transition-state theory on r²SCAN+rVV10 (no better than guessing on published processes) predicts that the initial uptake of tetrakis(ethylmethylamido)hafnium with no inhibitor on Si(110), with one H on each top Si atom versus amorphous SiO2 with 4.1 OH per nm² (precursor at 10 Pa) (remark: this method missed its lab check on sticking probabilities; first steps on ideal surfaces, not a film's selectivity; one patch of a glass that a learned potential made; the slab has a lower form; this approach missed its lab check on selectivity; uptake on H-terminated Si(110) may be too high; uptake on SiO2 may be too high) has a base-10 logarithm of the uptake rate on H-passivated Si(110) divided by that on SiO₂ at 150 °C of -7.8, a base-10 logarithm of the uptake rate on H-passivated Si(110) divided by that on SiO₂ at 250 °C of -7.6 and a base-10 logarithm of the uptake rate on H-passivated Si(110) divided by that on SiO₂ at 350 °C of -7.4.